Task: estimate the MACE-MPA-0 (machine-learned potential) result for GaTlPAs (I-4m2, #119).
Answer: G_VRH 19.62 GPa, polycrystalline Young's modulus (Hill) 52.88 GPa, highest phonon frequency at q = 0 for the cell used in the calculation 285.6 1/cm and relative energy vs. Pmm2 ordering 1.463 meV per atom

Experiment gives unstrained Fe0.5Ni0.5 (alloy, Fm-3m) an ordered moment of 2.6 μB (for Fe, neutron diffraction and magnetometry).
Q: What does PBEsol give for L10 NiFe (P4/mmm) (-0.5% biaxial strain in the (001) plane)?
A: The density of states within about 0.2 eV of the Fermi energy is 0.638 states/eV per atom, the mean magnitude of the group velocity on the Fermi surface is 4.563 10⁵ m/s, the near-EF spin polarization is -29.03 %, the maximum local spin moment is 2.517 μB, the ΔE vs. the undeformed cell is 0.586 meV per atom and the mean in-plane stress σ∥ (positive = tensile) is -1.516 GPa.

Task: estimate the PBE+U result for Ga6Au2Gd2Si3 (I4mm, #107).
Answer: magnetic moment per atom 0.0 μB per atom

Q: What does PBE give for FeMn2Ge (Ama2, #40) (-4.5% uniaxial strain along [001], other dimensions held)?
A: The nearest-neighbor distance averaged over all atoms is 2.412 angstrom, the minimum first-shell distance around Mn is 2.374 angstrom and the longest Mn bond length in the first coordination shell is 2.624 angstrom.

Q: What does PBE give for AgAuMg2 (Fm-3m, #225)?
A: The density of states within about 0.2 eV of the Fermi energy is 0.259 states/eV per atom and the mean magnitude of the group velocity on the Fermi surface is 12.93 10⁵ m/s.

Q: What does rVV10 give for Sn4C9Si3 (P3m1, #156) (at 8 GPa)?
A: The volume per atom is 12 Å3/atom.

Task: estimate the CHGNet 0.3.0 (machine-learned potential) result for cubic CsGeBr3 (Pm-3m).
Answer: volume per atom 35 Å3/atom

Task: estimate the PBEsol result for Al2PAs (R3m, #160) (+1% biaxial strain in the (0001) plane, other dimensions held).
Answer: ΔE vs. the undeformed cell 2.496 meV per atom and mean in-plane stress σ∥ (positive = tensile) 1.873 GPa